Computed values

r²SCAN+U gives Mg$_3$Co$_3$(AsO$_4$)$_4$ (space group #14) a shear modulus of 40 GPa and a Young's modulus of 100 GPa.

r²SCAN gives Zr$_5$Al$_2$C$_3$ (space group #166) a shear modulus of 107 GPa and a Young's modulus of 256 GPa.

r²SCAN predicts that Nb2MoCN2 (space group P-6m2) has a shear modulus of 231 GPa and a Young's modulus of 565 GPa.

r²SCAN+D4 gives AlGeTe (space group #166) a shear modulus of 20 GPa and a Young's modulus of 48 GPa.

r²SCAN gives (NH$_4$)$_3$NaSn$_4$F$_{12}$ (space group #1) a shear modulus of 8 GPa and a Young's modulus of 20 GPa.

r²SCAN predicts that Ni$_2$Cu$_2$Be$_3$Si (space group #224) has a shear modulus of 77 GPa and a Young's modulus of 203 GPa.

r²SCAN gives BaCu9Al4 (space group Ima2) a shear modulus of 44 GPa and a Young's modulus of 115 GPa.

r²SCAN predicts that Hf$_3$AlSi$_2$ (space group #63) has a shear modulus of 88 GPa and a Young's modulus of 219 GPa.